a 3-atom Pd cluster on bare β-Si3N4(0001), lowest form found, unreacted with the surface by r2SCAN+rVV10 (remark: this method missed its lab check; the surface is metastable, as it has a lower form) => energy released per atom when isolated adatoms aggregate into the cluster (positive if exothermic) 0.08 eV, dissociation energy for loss of one atom as an isolated adatom 0.14 eV, Eb = (E_slab + n E_atom − E_cluster/slab)/n 4.41 eV
a 6-atom Mg cluster on monolayer 1T-HfS2, lowest form found, unreacted with the surface by r2SCAN+rVV10 (remark: this method missed its lab check) => energy released per atom when isolated adatoms aggregate into the cluster (positive if exothermic) -0.10 eV, dissociation energy for loss of one atom as an isolated adatom -0.22 eV, formation energy per atom relative to the bulk metal 0.40 eV, Eb = (E_slab + n E_atom − E_cluster/slab)/n 1.42 eV, fragmentation energy into adsorbed clusters of 4 and 2 atoms 0.28 eV, fragmentation energy into adsorbed clusters of 3 and 3 atoms 0.30 eV
cluster of 3 Rh atoms on adsorbate-free Si(100) in the p(2×2) buckled-dimer reconstruction, best structure found, including reacted configurations by rev-vdW-DF2 (remark: the same calculation in r2SCAN+rVV10 missed its lab check; an atom lies within the surface; the lowest form lies wholly beneath the top layer; it reacts with the surface, and a lower structure may well be missing) => energy released per atom when isolated adatoms aggregate into the cluster (positive if exothermic) 0.92 eV, formation energy per atom relative to the bulk metal -0.39 eV
Sb_2 cluster on Ru(0001) fully covered with H occupying the fcc hollow sites, lowest-energy structure found, unreacted with the surface by r2SCAN+rVV10 (remark: this method missed its lab check; includes the adatoms' reaction with the surface's H) => energy released per atom when isolated adatoms aggregate into the cluster (positive if exothermic) -0.03 eV, dissociation energy for loss of one atom as an isolated adatom -0.06 eV
a 2-atom Ni cluster on bare CoSi2(111), ending in a Si-Co-Si trilayer, lowest form found, unreacted with the surface by RPBE (remark: the same calculation in r2SCAN+rVV10 missed its lab check) => energy released per atom when isolated adatoms aggregate into the cluster (positive if exothermic) -0.75 eV, dissociation energy for loss of one atom as an isolated adatom -1.51 eV, formation energy per atom relative to the bulk metal -0.13 eV, Eb = (E_slab + n E_atom − E_cluster/slab)/n 4.26 eV
a 5-atom Mn cluster on bare NiAl(110), lowest form found, unreacted with the surface by r2SCAN+rVV10 (remark: this method missed its lab check) => energy released per atom when isolated adatoms aggregate into the cluster (positive if exothermic) 0.15 eV, dissociation energy for loss of one atom as an isolated adatom 0.43 eV, Eb = (E_slab + n E_atom − E_cluster/slab)/n 3.06 eV, fragmentation energy into adsorbed clusters of 3 and 2 atoms 0.53 eV
3-atom iron nucleus on the surface of monolayer MoSe₂, lowest-energy structure found, unreacted with the surface by rev-vdW-DF2 (remark: the same calculation in r2SCAN+rVV10 missed its lab check; rests on an intact structure that is metastable against reacting with the surface) => energy released per atom when isolated adatoms aggregate into the cluster (positive if exothermic) 0.68 eV, dissociation energy for loss of one atom as an isolated adatom 1.55 eV, formation energy per atom relative to the bulk metal 2.50 eV, Eb = (E_slab + n E_atom − E_cluster/slab)/n 2.53 eV
a 3-atom Sn cluster on bare ZrN(100), lowest form found, unreacted with the surface by PBEsol (remark: the same calculation in r2SCAN+rVV10 missed its lab check) => energy released per atom when isolated adatoms aggregate into the cluster (positive if exothermic) 0.00 eV, dissociation energy for loss of one atom as an isolated adatom -0.03 eV